DFT results

zinc monosulfide (No. 186) (+3% biaxial strain in the (0001) plane) was studied in Stillinger-Weber (force field), where its elastic strain energy equals 10.41 meV per atom and its average in-plane stress (tensile positive) equals 3.038 GPa.
Within rigid-ion Morse (force field), Ba₂ZrTiO₆ (No. 123) (+1% biaxial strain in the (100) plane) is found to have an elastic strain energy of 2.910 meV per atom and an average in-plane stress (tensile positive) of 3.327 GPa.